DFT results

a search for surface states (r2SCAN+rVV10) run on cubic ZnCd3Se4 in No. 215 finished: calculated in-gap extent of unoccupied surface states below the bulk CBM = 0.00 eV, calculated extent of occupied surface states into the band gap = 0.04 eV, calculated combined extension of occupied and unoccupied surface states into the gap = 0.04 eV
derived from HSE06, and from the study of doping limits (r2SCAN+rVV10, against HSE06's band edges) run on cubic BeHg3Se4 in No. 215 finished: Fermi energy range ΔE_F between the two doping limits = 1.27 eV
r2SCAN run on cubic V4TaHf in No. 216 finished: V/N = 16 Å³/atom
r2SCAN run on L10 IrMn in No. 123, (110)-oriented surface finished: γ_surf = 2.8 J m⁻²
HSE06+D3 run on orthorhombic BiSO4F3 in No. 19 finished: calculated minimum direct band gap = 2.73 eV, ρ = 4.63 g cm⁻³, formation energy ΔE_cp relative to the most competing phases = 270 meV per atom
r2SCAN run on tetragonal CdCu2O4 in No. 88 finished: rigidity modulus = 56 GPa, Young's modulus = 150 GPa
r2SCAN run on BaAu2In2 in Pnma finished: magnetic moment = 0.0 μ_B/atom
r2SCAN run on trigonal YLa2O3 in No. 164 finished: elongation of the Wulff polyhedron = 1, particle flatness (Wulff model) = 1.049, area fraction of the dominant facet family in the Wulff shape = 57 %, Wulff-averaged surface energy = 0.98 J m⁻², formation energy of a 5 nm nanoparticle = -2.955 eV/atom, sphericity Ψ of the equilibrium particle shape = 0.92